Computed values

- chlorine substituting for oxygen in amorphous InGaZnO4 with a low density of 4.75 g/cm³, oxygen site, original nearest neighbors: Zn 2.06 Å, In 2.07 Å, In 2.09 Å: DD-PBE0 (remark: a learned potential made the glass; not checked against measurements; one site in one model; the ion has left its site, so it's more like an interstitial near a neutral vacancy) (-1/+1) transition level below the conduction band 0.60 eV